Compound; Symmetry; Functional; Energy of formation [eV/atom]; measured
Y5AlTiSi5O21; P1; PBE0; -3.33; -
CuBS2; Cmc2_1; r2SCAN+rVV10; -0.36; -
Ba6VMo5O24; P-1; r2SCAN+U; -2.63; -
Ba2PdHfO5; P4/mmm; DFT-HSE06; -2.68; -
ScAl4N5; R3m; HSEsol; -1.63; -
Ta2Al4C5; R-3m; DFT-r2SCAN; -0.35; -
GdHfO2N; Pnma; DFT-r2SCAN; -3.05; -
alpha-quartz-type gallium(III) arsenate; -; r2SCAN+rVV10; -1.69; formation enthalpy = -240.6 kcal/mol (298 K)
KNi2AlGe; P4/nmm; r2SCAN+rVV10; -0.30; -
W2MoTe6; Cm; r2SCAN+rVV10; -0.15; -
Bi2VO5; I4mm; DFT-r2SCAN; -1.78; -
Li2ZnSiC2; I-42d; DFT-r2SCAN; 0.02; -
Cs2H; P4_2/mnm; DFT-r2SCAN; -0.09; -
ScZr3C2; R-3m; DFT-r2SCAN; -0.69; -
CdSnAs2 (cadmium tin diarsenide); P3m1; r2SCAN+rVV10; -0.10; CdSnAs2 (I-42d): formation enthalpy = -60.7 kJ/mol
Y3SbO6; Ibca; DFT-HSE06; -2.99; -
Co2Ga2SnGe; R3m; DFT-PBEsol; -0.15; -
SnS (stannous sulfide); Pca2_1; r2SCAN+rVV10; -0.47; SnS (Pnma): formation enthalpy = -100 kJ/mol (298 K)
NaLi2In3Rh4F24; R-3; DFT-r2SCAN; -2.38; -
CoZn2; P-3m1; DFT-r2SCAN; 0.05; -
Mo2Re2O13; Cmc2_1; r2SCAN+U+rVV10; -1.71; -
Au3TaSe4; P-43m; r2SCAN+rVV10; -0.29; -
AuAlTe2; I-42d; DFT-HSE06; -0.41; -
Mg3VO4; Cmmm; r2SCAN+U; -2.81; -